## half-Heusler TiIrAs(110) surface, 8.3-Å-thick slab
DFT-r2SCAN results
ionization energy: 4.25 eV

## BaPbHf2O6 [#38], gallium at the lead position, sublattice concentration 1/4
DFT-r2SCAN results
total magnetization of the cell: 1 μ_B
largest local magnetic moment (spin contribution): 0.228 μ_B

## AgGaTe2 [#160], neutral tellurium-on-gallium antisite, simulation box of 28 atoms
MVS results
remark: doubtful: the average over energy may be far from the value at the Fermi level itself, and can even change the other way
DOS within ~0.4 eV of EF: 0.197 states/eV per atom

## PtNiCu2 [#119], cobalt at the copper position (site 1 of 2), dopant: Co, 6.25%
DFT-r2SCAN results
remark: doubtful: the average over energy may be far from the value at the Fermi level itself, and can even change the other way
DOS within ~0.4 eV of EF: 0.784 states/eV per atom